the gas-phase reaction W(CH3)6 → W(CH2)(CH3)4 + CH4
functional: rev-vdW-DF2//PBE0-D3(BJ)
remark: not checked against measurements; a species has a lower, rearranged form
heat of reaction, ΔH, at 298 K: -11.9 kJ/mol

gas-phase reaction CH3CH2SH + cyclo[NHSiH2NHSiH2] → CH3CH2SSiH2NHSiH2NH2, second reactant: a molecular model of a silazane ring of two Si; surface modeled: silicon nitride
functional: ωB97M-V//ωB97X-D3(BJ)
remark: not checked against measurements; a structure keeps a stray imaginary mode
reaction enthalpy ΔH_r (298 K): -90.8 kJ/mol
reaction Gibbs energy Δ_rG at 100 °C and 1 bar: -35.3 kJ/mol
reaction Gibbs energy Δ_rG at 200 °C and 1 bar: -19.3 kJ/mol
reaction Gibbs energy Δ_rG at 300 °C and 1 bar: -3.3 kJ/mol
reaction Gibbs energy Δ_rG at 400 °C and 1 bar: 12.7 kJ/mol

the gas-phase reaction CH3NC(CH3)NCO → CH3NC(CH3)N + CO
functional: optB88-vdW//PBE0-D3(BJ)
remark: not checked against measurements; a species has a lower, rearranged form
heat of reaction, ΔH, at 298 K: 331.2 kJ/mol

gas-phase reaction Te(tBu)2 + HF → Te(tBu)F + isobutane
functional: ωB97M-V//PBE0-D3(BJ)
remark: not checked against measurements
ΔrH(298 K): -6.2 kJ/mol
Gibbs free energy of reaction at 298 K and 1 bar: -18 kJ/mol
Gibbs free energy of reaction at 500 K and 1 bar: -26 kJ/mol
Gibbs free energy of reaction at 700 K and 1 bar: -34 kJ/mol

gas-phase reaction GeCl3(NHiPr) → GeHCl3 + HN=CMe2
functional: PBE0-D3(BJ)
remark: not checked against measurements
ΔrH(298 K): 107.8 kJ/mol
reaction entropy at 298 K and 1 bar: 169 J/(mol K)

the gas-phase ligand exchange Rh(CH2CHCHCH2)Cp + AlCl3 → Rh(CH2CHCHCH2)Cl + AlCpCl2
functional: PBE0-D3(BJ)//ωB97X-D3(BJ)
remark: not checked against measurements
reaction enthalpy ΔH_r (298 K): 138.3 kJ/mol

gas-phase reaction SiBr2I2 → SiBr2 + I2
functional: ωB97M-V//PBE0-D3(BJ)
remark: not checked against measurements
heat of reaction, ΔH, at 298 K: 267.8 kJ/mol

gas-phase reaction SiF4 + H2S → SiF3(SH) + HF
functional: r²SCAN-D4//PBE0-D3(BJ)
remark: not checked against measurements
ΔrH(298 K): 91.0 kJ/mol